When the (010) surface of Ta2Ni2GeSi (Pmc21) (21.2 Å film) is calculated with r2SCAN, the near-Fermi-level density of states (DOS, window half-width ≈ 0.2 eV) is 0.660 states/eV per atom. We ran PBEsol on the (112̄0) surface plane of Cd₂Zn₃S₂Se₃ (R3m) (slab thickness = 4.0 Å) and found that its ionization potential (IP) is 5.88 eV. We ran HSE06 on a tantalum dopant on a chromium site (Ta_{Cr}) in L12 CrPt₃ (Pm3̄m) (1 of 8 replaced) (remark: doubtful: the run may have ended in a false, metastable or unconverged electronic or spin state) and found that its near-Fermi-level density of states (DOS, window half-width ≈ 0.4 eV) is 0.723 states/eV per atom, its DOS spin polarization near EF is 28.63 %, its total spin moment ms of the cell is 25.05 Bohr magnetons and its highest spin moment of any atom is 3.687 Bohr magnetons. When RhTaO4 (P2/c) is calculated with PBEsol+DMFT, the largest long-lived d-shell local moment in the paramagnetic state is 0.010 Bohr magnetons and the largest instantaneous d-shell magnetic moment is 0.995 Bohr magnetons. When Cd₂SnSiP₄ (I4̄) is calculated with r2SCAN, the harmonic average of the effective mass of holes over crystal directions is 0.319 m_e. When the (010) surface plane of ScMoB₂ (Amm2) (slab thickness = 8.1 Å) is calculated with MACE-MPA-0 (machine-learned potential), the surface energy σ is 2.91 J m-2. We ran HSE06 on the (010) surface plane of Mg₂La₃Au₃Sn (Amm2) (slab thickness = 13.1 Å) and found that its near-Fermi-level density of states (DOS, window half-width ≈ 0.2 eV) is 0.653 states/eV per atom. When the (010) surface plane of Ti₄Mo₃ (Cm) (slab thickness = 6.3 Å) is calculated with PET-MAD-S 1.6 (machine-learned potential), the surface energy σ is 2.66 J m-2.